DFT results

Within r²SCAN+rVV10, Sb-121 Moessbauer spectrometry of triclinic C$_{20}$H$_{22}$AuF$_{6}$N$_{2}$O$_{6}$Sb [P$\bar{1}$] is found to have a Sb IS vs. InSb of 9.90 mm/s, a quadrupolar coupling constant at the Sb nucleus of 0.39 mm/s, an EFG V$_{zz}$ (Sb) of -0.90 ×10²¹ V/m² and a Sb-site field-gradient asymmetry parameter of 0.91.
orthorhombic CuLa$_{2}$PtZn$_{4}$ [Amm2] was studied in r²SCAN, where its Drude plasma frequency equals 3.34 eV, its root-mean-square Fermi velocity equals 4.47 ×10⁵ m/s, its bulk resistivity × electron mean free path equals 20.9 ×10⁻¹⁶ Ω m², its ω$_{p}$,min equals 2.83 eV, its plasma frequency along the direction where it is highest equals 3.90 eV and its ρλ product along the best axis equals 16.6 ×10⁻¹⁶ Ω m².
CdWF6 [C2/m] was studied in r²SCAN+U+rVV10, where its W-site μ$_{spin}$ magnitude (incl. SOC) equals 0.89 Bohr magnetons and its total spin magnetic moment with spin-orbit coupling equals 1.96 μB per formula unit.
LaIr3B2 [P6/mmm] was studied in r²SCAN, where its shear elastic modulus equals 115 GPa, its Young's modulus E equals 299 GPa, its Poisson's coefficient ν equals 0.30, its D$_{calc}$ equals 14.7 g cm⁻³, its bulk modulus (K) equals 244 GPa and its A$_{U}$ equals 1.2.